Computed values

Calculations on the (110) facet of Mg5AgSn4 (space group P4/mmm) (4.7 Å film) with DFT (r2SCAN) yield a calculated VBM–CBM gap of 0.00 eV.

With rVV10, we obtain for Co4Se4Br3Cl (space group P1) (remark: doubtful: it relaxed to a cell whose proportions differ from the given one's by over 8%) a calculated VBM–CBM gap of 0.43 eV.

With TASK, we obtain for the (100) facet of SrPtAuSn2 (space group P4/nmm) (7.0 Å film) a calculated VBM–CBM gap of 0.00 eV.

With HISS, we obtain for a (001)-oriented film of ErTiGe (about 8 Å thick, with Y for the outermost Er) a calculated VBM–CBM gap of 0.00 eV.

Calculations on a nanosheet of SnZnSe2 (space group P6_3mc) (3 layers) with rVV10 yield a calculated VBM–CBM gap of 0.31 eV.

Calculations on Sc8Fe2In3Ga3 (space group I4/mmm) with DFT (r2SCAN) yield a calculated VBM–CBM gap of 0.00 eV.

Calculations on Ti6Sn2O (space group P-3m1) with hybrid DFT (HSE06) yield a calculated VBM–CBM gap of 0.00 eV.

With DFT (PBEsol), we obtain for Cd4MgS3Se2 (space group Cm) a calculated VBM–CBM gap of 1.12 eV.